Calculated properties

DFT-r2SCAN gives AgBiO2 [P63/mmc] an electrons per atom (filled shells, O 2p) of 5.0 and a band centre from the valence band top (filled shells, O 2p) of -3.55 eV.

DFT-r2SCAN predicts that LaIr3Si2 [P6/mmm, #191] has an electrons per atom (filled shells, La 5d) of 2.1, a band centre from the Fermi level (filled shells, La 5d) of -3.23 eV, an electrons per atom (filled shells, La 4f) of 0.2, a band centre from the Fermi level (filled shells, La 4f) of -2.29 eV, an electrons per atom (filled shells, Ir 5d) of 8.1 and a band centre from the Fermi level (filled shells, Ir 5d) of -3.33 eV.

DFT-r2SCAN predicts that Sr2Pd4In3Sn [P-4m2, #115] has an electrons per atom (filled shells, Sn 5s) of 1.5, a band centre from the Fermi level (filled shells, Sn 5s) of -7.45 eV, an electrons per atom (filled shells, Sn 5p) of 2.9 and a band centre from the Fermi level (filled shells, Sn 5p) of -2.70 eV.

r2SCAN+rVV10 predicts that LaAsTe [P4/nmm, #129] has an electrons per atom (filled shells, La 5d) of 2.1, an electrons per atom (filled shells, La 4f) of 0.2, a band centre from the Fermi level (filled shells, La 4f) of -1.35 eV, an electrons per atom (filled shells, As 4s) of 1.7, a band centre from the Fermi level (filled shells, As 4s) of -10.04 eV and an electrons per atom (filled shells, As 4p) of 3.4.

r2SCAN+rVV10 predicts that C18H10F8N2O2 [C2/c, #15] has an electrons per atom (filled shells, C 2p) of 2.5, a band centre from the valence band top (filled shells, C 2p) of -5.50 eV, an electrons per atom (filled shells, H 1s) of 0.7, a band centre from the valence band top (filled shells, H 1s) of -5.37 eV, an electrons per atom (filled shells, O 2p) of 4.7 and a band centre from the valence band top (filled shells, O 2p) of -2.69 eV.

r2SCAN+rVV10 predicts that ordered LaBr2.5Cl0.5 [Pm, #6] has an electrons per atom (filled shells, La 5d) of 1.6, an electrons per atom (filled shells, La 4f) of 0.2, a band centre from the valence band top (filled shells, La 4f) of -1.25 eV, an electrons per atom (filled shells, Br 4p) of 5.4, a band centre from the valence band top (filled shells, Br 4p) of -1.51 eV and an electrons per atom (filled shells, Cl 3p) of 5.4.

r2SCAN+rVV10 predicts that Li2YInBr6 [R3] has an electrons per atom (filled shells, Y 4d) of 1.6, an electrons per atom (filled shells, In 5s) of 1.9, a band centre from the valence band top (filled shells, In 5s) of -2.14 eV, an electrons per atom (filled shells, In 5p) of 0.8, an electrons per atom (filled shells, Br 4p) of 5.5 and a band centre from the valence band top (filled shells, Br 4p) of -2.52 eV.

DFT-r2SCAN gives Tl3FeO6 [Cmc21, #36] an electrons per atom (filled shells, O 2p) of 4.9 and a band centre from the Fermi level (filled shells, O 2p) of -2.77 eV.

r2SCAN+rVV10 gives Cs3RbK2Cl6 [C2/m] an electrons per atom (filled shells, Cl 3p) of 5.8 and a band centre from the valence band top (filled shells, Cl 3p) of -0.33 eV.

r2SCAN+rVV10 gives Ca2ZnSb2 [Ibam, #72] an electrons per atom (filled shells, Zn 3d) of 10, a band centre from the Fermi level (filled shells, Zn 3d) of -7.77 eV, an electrons per atom (filled shells, Sb 5s) of 1.8, a band centre from the Fermi level (filled shells, Sb 5s) of -9.20 eV, an electrons per atom (filled shells, Sb 5p) of 4.8 and a band centre from the Fermi level (filled shells, Sb 5p) of -2.15 eV.

DFT-r2SCAN gives La5RuIn2 [Pbam, #55] an electrons per atom (filled shells, In 5s) of 1.2, a band centre from the Fermi level (filled shells, In 5s) of -5.14 eV, an electrons per atom (filled shells, In 5p) of 2.2 and a band centre from the Fermi level (filled shells, In 5p) of -1.00 eV.

r2SCAN+U gives Zn2MnSbO6 [P21/m, #11] an electrons per atom (filled shells, Sb 5p) of 1.1, a band centre from the valence band top (filled shells, Sb 5p) of -5.86 eV, an electrons per atom (filled shells, O 2p) of 5.2 and a band centre from the valence band top (filled shells, O 2p) of -3.58 eV.

r2SCAN+U gives CsInUBr6 [P-31c, #163] an electrons per atom (filled shells, U 5f) of 2.8, a band centre from the valence band top (filled shells, U 5f) of -1.04 eV, an electrons per atom (filled shells, Br 4p) of 5.3 and a band centre from the valence band top (filled shells, Br 4p) of -2.19 eV.

r2SCAN+rVV10 gives ordered CsCdAs0.5P0.5 [P4mm, #99] an electrons per atom (filled shells, Cs 5p) of 5.9, a band centre from the valence band top (filled shells, Cs 5p) of -9.74 eV, an electrons per atom (filled shells, Cd 4d) of 10, a band centre from the valence band top (filled shells, Cd 4d) of -8.66 eV, an electrons per atom (filled shells, As 4s) of 1.8 and a band centre from the valence band top (filled shells, As 4s) of -10.13 eV.

DFT-r2SCAN gives HgMnGa4S8 [P-4, #81] an electrons per atom (filled shells, Ga 4p) of 1.7, an electrons per atom (filled shells, S 3p) of 4.7 and a band centre from the valence band top (filled shells, S 3p) of -2.40 eV.

DFT-r2SCAN predicts that Ag2Al5 [R-3m, #166] has an electrons per atom (filled shells, Ag 4d) of 9.8, a band centre from the Fermi level (filled shells, Ag 4d) of -5.85 eV, an electrons per atom (filled shells, Al 3p) of 2.2 and a band centre from the Fermi level (filled shells, Al 3p) of -4.41 eV.

r2SCAN+rVV10 predicts that C6H3ClF3NO [P21/c, #14] has an electrons per atom (filled shells, C 2p) of 2.3, a band centre from the valence band top (filled shells, C 2p) of -5.99 eV, an electrons per atom (filled shells, H 1s) of 0.6, a band centre from the valence band top (filled shells, H 1s) of -6.92 eV, an electrons per atom (filled shells, O 2p) of 4.7 and a band centre from the valence band top (filled shells, O 2p) of -3.10 eV.

DFT-r2SCAN predicts that La3Cu2Si3 [Cmcm, #63] has an electrons per atom (filled shells, Si 3p) of 3.1 and a band centre from the Fermi level (filled shells, Si 3p) of -2.38 eV.

DFT-r2SCAN gives Ti8Si2C3N3 [P-3m1, #164] an electrons per atom (filled shells, N 2p) of 4.2 and a band centre from the Fermi level (filled shells, N 2p) of -5.65 eV.

DFT-r2SCAN predicts that NdZnPO [R-3m] has an electrons per atom (filled shells, Nd 5d) of 1.5, a band centre from the valence band top (filled shells, Nd 5d) of -4.25 eV, an electrons per atom (filled shells, Zn 3d) of 10, a band centre from the valence band top (filled shells, Zn 3d) of -7.26 eV, an electrons per atom (filled shells, P 3p) of 4.5 and a band centre from the valence band top (filled shells, P 3p) of -2.76 eV.

DFT-r2SCAN gives Y5Sc3 [Cmmm] an electrons per atom (filled shells, Y 4d) of 2.2, a band centre from the Fermi level (filled shells, Y 4d) of -0.92 eV, an electrons per atom (filled shells, Sc 3d) of 1.7 and a band centre from the Fermi level (filled shells, Sc 3d) of -0.81 eV.

DFT-r2SCAN gives Sc2OsPt [Fm-3m, #225] an electrons per atom (filled shells, Sc 3d) of 1.9, a band centre from the Fermi level (filled shells, Sc 3d) of -2.71 eV, an electrons per atom (filled shells, Os 5d) of 7.3, a band centre from the Fermi level (filled shells, Os 5d) of -2.14 eV, an electrons per atom (filled shells, Pt 5d) of 8.9 and a band centre from the Fermi level (filled shells, Pt 5d) of -4.08 eV.

DFT-r2SCAN predicts that LaMg2Rh2 [I4/mmm, #139] has an electrons per atom (filled shells, La 5d) of 2.1, a band centre from the Fermi level (filled shells, La 5d) of -2.38 eV, an electrons per atom (filled shells, La 4f) of 0.2, a band centre from the Fermi level (filled shells, La 4f) of -1.84 eV, an electrons per atom (filled shells, Rh 4d) of 8.7 and a band centre from the Fermi level (filled shells, Rh 4d) of -2.10 eV.

DFT-r2SCAN predicts that Sr2NiRhIn4 [Amm2, #38] has an electrons per atom (filled shells, Ni 3d) of 9.0, a band centre from the Fermi level (filled shells, Ni 3d) of -1.44 eV, an electrons per atom (filled shells, Rh 4d) of 8.6, a band centre from the Fermi level (filled shells, Rh 4d) of -1.96 eV, an electrons per atom (filled shells, In 5s) of 1.3 and a band centre from the Fermi level (filled shells, In 5s) of -5.63 eV.